Crystal, Space group, System, Functional, Ionisation energy [eV]
Cs2SeCl6(110) slab, "Fm-3m, cubic", d_slab = 3.6 Å, MS0, 6.73
GaAl4PAs4, Imm2, "(100) surface, 6.0 Å film", HSE, 5.85
ThPo2Br2(001) slab, "C2/m, monoclinic", d_slab = 6.7 Å, BEEF-vdW, 5.30
monoclinic NaSbS2(001) slab, -, d_slab = 11.3 Å, PBEsol+D3, 4.71